First-principles data

We ran PBEsol on a Cu₂MoTi(100) slab (Pmn2₁) (8.8 Å film) and found that its WF is 4.60 eV.

When a thin (100)-oriented layer of Zn₂MgTe₃ (about 11 Å thick ({110} on the underlying cubic axes), with O for the outermost Te) is calculated with r2SCAN+D3(BJ), the ionization potential (IP) is 4.19 eV.